First-principles data

Calculations on Sc2Ga2AlN5 (C2/m) with DFT-r2SCAN yield a calculated largest spacing between adjacent energy levels near the Fermi level of 1.961 eV and a calculated HOMO-LUMO gap of 1.961 eV.
Calculations on PtSn₂NbS₈ (P2/m) with vdW-DF2 yield a ΔHf of -0.57 eV/atom.
Calculations on Ga₃B₂NP₄(112̄0) surface (R3m) (6.9 Å film) with DFT-HSE06 yield a calculated band-gap energy of 1.60 eV.
Calculations on a substitutional magnesium atom (12-fold site) in A15 Cr (12.5% Mg) with DFT-r2SCAN yield an electronic density of states near the Fermi level (within about 0.4 eV) of 0.710 states/eV per atom.
With DFT-r2SCAN, we obtain for the (10-10) surface of Ba2Ag (P-3m1) (8.2 Å film) a mean distance to the closest neighbouring atom of 3.284 Å, a geometric slab thickness excluding atomic radii of 6.519 Å and a shortest interatomic distance d_min of 3.279 Å.
With TM, we obtain for a neutral Ar interstitial in H6CdI2C2N2O2 (P-1) (30-atom cell) a calculated largest spacing between adjacent energy levels near the Fermi level of 3.314 eV and a calculated HOMO-LUMO gap of 3.314 eV.
Calculations on the (0001) surface of Ti2Pt3Zn2 (R-3m) (13.2 Å film) with optB88-vdW yield a calculated band-gap energy of 0.00 eV.
With DFT-PBEsol, we obtain for Mg2ZrIr3 (Cmmm) an electronic density of states near the Fermi level (within about 0.4 eV) of 0.289 states/eV per atom, a shear modulus (VRH average) of 84.64 GPa, a VRH-averaged elastic modulus E of 218.8 GPa, a Poisson's ratio (Hill) of 0.293, a polycrystalline longitudinal elastic wave velocity vl of 4.759 km/s and a polycrystalline shear wave velocity of 2.576 km/s.
Calculations on AuRbSeS₂(1 0 0) surface (C2/c) (12.1 Å film) with DFT-PBEsol (remark: doubtful: the cells may differ in a second way, such as a distortion that only some of them made, so their differences needn't come from the stated change) yield an electron affinity (EA) of 3.43 eV.
With r2SCAN-L, we obtain for boron substituting for carbon (4-fold site) in GeSi₃C₃Sn (Amm2) (1 in 12) (remark: doubtful: it includes the strain energy of another functional's geometry) a ΔE_sub of -0.18 eV.
With DFT-HSE06, we obtain for a neutral native gold interstitial in AuPt₃La₄ (Pmm2) (32-atom cell, from the pure elements) (remark: doubtful: it includes the strain energy of another functional's geometry) an E_form of 0.97 eV.
Calculations on a neutral magnesium monovacancy (next to 3 S and 1 Se) in Zn₃Mg₂S₄Se (Cm) (30-atom cell) with optB88-vdW (remark: doubtful: the moment doesn't fit the electron count, so bands are partly filled on this k-mesh) yield a net magnetic moment of the simulation cell (spin only) of 1.487 μ_B and a largest on-site spin moment of 0.314 μ_B.
With PET-OMat-S+D3(BJ) (machine-learned potential), we obtain for Na2PtI6 (R-3) (remark: without LO-TO splitting) a top zone-centre optical mode of 174 cm^-1.
With r2SCAN+SOC, we obtain for Al₃PdCa₂(101̄0) surface (P6₃/mmc) (9.7 Å film) an electronic density of states near the Fermi level (within about 0.2 eV) of 0.468 states/eV per atom.
Calculations on a neutral titanium monovacancy in ZrTiCN (R3m) (28-atom cell, from the pure elements) with DFT-r2SCAN yield an E_form of 5.77 eV.
With WC, we obtain for Sc₄AsS₃(1 0 0) surface (I4/mmm) (5.2 Å film) (remark: doubtful) an electronic density of states near the Fermi level (within about 0.2 eV) of 0.531 states/eV per atom.
Calculations on Se substituting for O (2-fold site) in Ba3CaGe2O8 (P-3m1) (1 in 16) with DFT-r2SCAN (remark: doubtful: two programs disagree under PBEsol) yield a ΔE_sub of 2.99 eV.
With MACE-MPA-0 (machine-learned potential), we obtain for MoV(0 0 1) surface (P4/nmm) (12.2 Å film) (remark: doubtful: the cells may differ in a second way, such as a distortion that only some of them made, so their differences needn't come from the stated change) a surface formation energy of 3.54 J m-2.
With TM, we obtain for a neutral gallium-on-aluminum antisite in AlGaS₂Se (Cm) (30-atom cell, from the pure elements) (remark: doubtful: it includes the strain energy of another functional's geometry) an E_form of 0.79 eV.
With DFT-HSE06, we obtain for Co₂MgAsP (Fmm2) a calculated band-gap energy of 0.00 eV.
With r2SCAN+SOC, we obtain for Zn₇Ir₅Sr (C2) an electronic density of states near the Fermi level (within about 0.4 eV) of 0.545 states/eV per atom.
With DFT-r2SCAN, we obtain for the (11-20) surface of TlCdSbCl6 (P312) (10.2 Å film) an electron affinity (EA) of 3.60 eV.
Calculations on Ag₅Au₇ (C2/m) with DFT-r2SCAN (remark: doubtful) yield an electronic density of states near the Fermi level (within about 0.4 eV) of 0.242 states/eV per atom.
Calculations on MoZrSi(0 0 1) surface (Pnma) (4.1 Å film) with DFT-r2SCAN yield a mean distance to the closest neighbouring atom of 2.580 Å, a geometric slab thickness excluding atomic radii of 2.507 Å and a shortest interatomic distance d_min of 2.494 Å.
With rev-vdW-DF2, we obtain for a (112̄0)-cut slab of AuK₂Cs₃As₂ (about 9 Å thick (on the ordered crystal's own axes), with Cu for the outermost Au) an electron affinity (EA) of 2.46 eV.
Calculations on Fe2Mn (P-3m1) with DFT-r2SCAN yield an average volume per atom of 11.2 Å³ per atom.
With HISS, we obtain for the (11-20) surface of Sc3C (R-3m) (8.2 Å film) a calculated band-gap energy of 0.00 eV.
With PBEsol+DMFT, we obtain for Mo₂Hf₂C₃ (C2/m) a maximum PM-phase persistent d-shell moment of 0.123 μ_B, a largest instantaneous d-shell magnetic moment of 1.735 μ_B and a quasiparticle mass enhancement of 1.073.
Calculations on ruthenium substituting for molybdenum (site 2 of 2) in β′-MoO₃ (1 in 8) with DFT-r2SCAN yield a lattice constant a of 7.233 Å, a b-axis lattice constant of 7.492 Å, a unit cell dimension c of 10.75 Å, an avg. dopant–NN distance (4 neighbors) of 1.833 Å and a change in average atomic volume of -2.311 %.
Calculations on ZnRuZr₂(1 1 0) surface (P4/mmm) (6.9 Å film) with DFT-HSE06 yield a workfunction of 4.09 eV.
Calculations on the (110) surface of GaVO4 (Cmcm) (9.2 Å film) with vdW-DF-C09 yield a calculated direct gap Eg,dir of 0.470 eV.
With DFT-r2SCAN, we obtain for Al₆Ti(1 0 0) surface (C2/m) (9.5 Å film) a mean distance to the closest neighbouring atom of 2.736 Å, a geometric slab thickness excluding atomic radii of 8.348 Å and a shortest interatomic distance d_min of 2.721 Å.